1. monoclinic ordered WS0.75Se1.25 (space group Cm), (100) biaxial strain, ε = +0.75%: PBE+D3(BJ) largest Se–ligand distance in the first coordination shell 2.541 Å, strain along the (100) plane normal -0.270 %
2. orthorhombic gold aluminum selenide AuAlSe2 (space group Pmn21), -1.2% uniaxial strain parallel to [100]: PBE+D3(BJ) largest Se–ligand distance in the first coordination shell 2.612 Å, average transverse strain 0.602 %
3. orthorhombic VOSe (space group Cmmm), -2.4% uniaxial strain parallel to [100]: PBEsol largest Se–ligand distance in the first coordination shell 2.524 Å, average transverse strain 0.637 %
4. monoclinic Zn3S2Se (space group Cm), -2.4% uniaxial strain parallel to [100]: r²SCAN largest Se–ligand distance in the first coordination shell 2.437 Å, average transverse strain 0.743 %
5. orthorhombic niobium tungsten molybdenum selenide NbW2MoSe8 (space group Pmm2), +2% uniaxial strain parallel to [001]: rev-vdW-DF2 largest Se–ligand distance in the first coordination shell 2.612 Å, average transverse strain -0.417 %
6. orthorhombic PbSnSSe (space group Amm2), +1.6% uniaxial strain parallel to [100]: rev-vdW-DF2 largest Se–ligand distance in the first coordination shell 3.025 Å, average transverse strain -0.560 %
7. orthorhombic phosphorus pentaselenide (P2Se5) (space group Fdd2), (100) biaxial strain, ε = -1.2%: PBEsol largest Se–ligand distance in the first coordination shell 2.357 Å, strain along the (100) plane normal 0.459 %
8. monoclinic ordered MoSe0.75Te1.25 (space group Pm), at 4 GPa: r2SCAN+D3(BJ) largest Se–ligand distance in the first coordination shell 2.642 Å, dilatation ΔV/V -7.233 %
9. parkerite-type Pd3Bi2Se2, (100) biaxial strain, ε = +1%: PBE largest Se–ligand distance in the first coordination shell 2.487 Å, strain along the (100) plane normal -1.155 %
10. orthorhombic ordered MoSe1.5Te0.5 (space group Pmm2), (010) biaxial strain, ε = -1.5%: PBE+D3(BJ) largest Se–ligand distance in the first coordination shell 2.532 Å, strain along the (010) plane normal 0.700 %
11. monoclinic ordered P2Se0.5S2.5 (space group Cm), at 0.5 GPa: PBE+D3(BJ) largest Se–ligand distance in the first coordination shell 2.466 Å, dilatation ΔV/V -2.041 %
12. monoclinic ordered BiSbSe1.5Te1.5 (space group Cm), -3% uniaxial strain parallel to [010]: PBE+D3(BJ) largest Se–ligand distance in the first coordination shell 2.897 Å, average transverse strain 0.993 %